First-principles data

Compound & Space group & Case & Method & Remark & Theoretical band gap [eV] \\
\hline
HfSc2SrO6 & Imm2, no. 44 & +1.5% biaxial strain in the (001) plane & r2SCAN+rVV10 & - & 4.4 \\
NbPBr & P3m1 & on the lattice of NbAsBr & r2SCAN+rVV10 & - & 0.0 \\
Al3Ga3Pd4La2 & P6/mmm, no. 191 & -1% biaxial strain in the (10-10) plane & GGA-PBE & - & 0.0 \\
Pt2Sn2S4Te3Se & - & ultrathin sheet, +1.5% uniaxial strain along a shortest lattice vector & HSEsol & doubtful: the step to a band edge, which was taken from another method's bands, may not hold here & 0.0 \\
SnHfCl8 & P2, no. 3 & - & GGA-PBE & - & 2.2 \\
AgLaSe2 & P212121, no. 19 & - & r²SCAN & - & 2.0 \\
ZrSiC2 & Cm, no. 8 & at 6 GPa & GGA-PBE & - & 0.2 \\
GeSi3O8 & C2, no. 5 & - & DFT-LDA & - & 4.5 \\